Simulation summary

Task: estimate the DFT-r2SCAN result for In3Ga3Bi (No. 148).
Answer: absorption cross section per unit volume of a small sphere in water from 400 to 700 nm 5.7 μm²/μm³ and absorption cross section per unit volume of a small sphere in water from 700 to 1350 nm 1.5 μm²/μm³

Task: estimate the DFT-r2SCAN result for TiTa3V8 (No. 156).
Answer: absorption cross section per unit volume of a small sphere in water from 400 to 700 nm 9.6 μm²/μm³ and absorption cross section per unit volume of a small sphere in water from 700 to 1350 nm 3.2 μm²/μm³

Task: estimate the DFT-r2SCAN result for Ta7Nb5 (No. 71).
Answer: absorption cross section per unit volume of a small sphere in water from 400 to 700 nm 16 μm²/μm³ and absorption cross section per unit volume of a small sphere in water from 700 to 1350 nm 4.1 μm²/μm³

Q: What does DFT-r2SCAN give for LaAuZn4 (No. 63)?
A: The absorption cross section per unit volume of a small sphere in water from 400 to 700 nm is 20 μm²/μm³ and the absorption cross section per unit volume of a small sphere in water from 700 to 1350 nm is 3.3 μm²/μm³.

Task: estimate the DFT-r2SCAN result for Ti6ON5 (C2/m).
Answer: absorption cross section per unit volume of a small sphere in water from 400 to 700 nm 48 μm²/μm³ and absorption cross section per unit volume of a small sphere in water from 700 to 1350 nm 2.6 μm²/μm³

Task: estimate the DFT-r2SCAN result for LaNiCu (Pmma).
Answer: absorption cross section per unit volume of a small sphere in water from 400 to 700 nm 16 μm²/μm³ and absorption cross section per unit volume of a small sphere in water from 700 to 1350 nm 5.1 μm²/μm³

Q: What does DFT-r2SCAN give for Sc2CoIn8 (No. 123)?
A: The absorption cross section per unit volume of a small sphere in water from 400 to 700 nm is 12 μm²/μm³ and the absorption cross section per unit volume of a small sphere in water from 700 to 1350 nm is 3.6 μm²/μm³.

Q: What does DFT-r2SCAN give for PuGa4 (No. 74)?
A: The absorption cross section per unit volume of a small sphere in water from 400 to 700 nm is 9.3 μm²/μm³ and the absorption cross section per unit volume of a small sphere in water from 700 to 1350 nm is 2.7 μm²/μm³.

Task: estimate the DFT-r2SCAN result for LaPd2Zn2 (No. 139).
Answer: absorption cross section per unit volume of a small sphere in water from 400 to 700 nm 22 μm²/μm³ and absorption cross section per unit volume of a small sphere in water from 700 to 1350 nm 4.9 μm²/μm³

Q: What does DFT-r2SCAN give for BaRh4Si4 (I4/m)?
A: The absorption cross section per unit volume of a small sphere in water from 400 to 700 nm is 20 μm²/μm³ and the absorption cross section per unit volume of a small sphere in water from 700 to 1350 nm is 4.7 μm²/μm³.

Task: estimate the r²SCAN+rVV10 result for Sc4SnSbTe2 (P2/m).
Answer: absorption cross section per unit volume of a small sphere in water from 400 to 700 nm 15 μm²/μm³ and absorption cross section per unit volume of a small sphere in water from 700 to 1350 nm 6.4 μm²/μm³

Task: estimate the DFT-r2SCAN result for CaPdSi3 (No. 107).
Answer: absorption cross section per unit volume of a small sphere in water from 400 to 700 nm 13 μm²/μm³ and absorption cross section per unit volume of a small sphere in water from 700 to 1350 nm 5.7 μm²/μm³

Q: What does DFT-r2SCAN give for Nb2Cu3Zn (P63/mmc)?
A: The absorption cross section per unit volume of a small sphere in water from 400 to 700 nm is 14 μm²/μm³ and the absorption cross section per unit volume of a small sphere in water from 700 to 1350 nm is 3.8 μm²/μm³.

Q: What does DFT-r2SCAN give for Hf2Pt9Al (P4/mmm)?
A: The absorption cross section per unit volume of a small sphere in water from 400 to 700 nm is 8.0 μm²/μm³ and the absorption cross section per unit volume of a small sphere in water from 700 to 1350 nm is 2.6 μm²/μm³.

Q: What does DFT-r2SCAN give for Ti4Ni4Ge7 (No. 139)?
A: The absorption cross section per unit volume of a small sphere in water from 400 to 700 nm is 13 μm²/μm³ and the absorption cross section per unit volume of a small sphere in water from 700 to 1350 nm is 5.1 μm²/μm³.

Q: What does DFT-r2SCAN give for YHfPd2 (R-3m)?
A: The absorption cross section per unit volume of a small sphere in water from 400 to 700 nm is 22 μm²/μm³ and the absorption cross section per unit volume of a small sphere in water from 700 to 1350 nm is 6.1 μm²/μm³.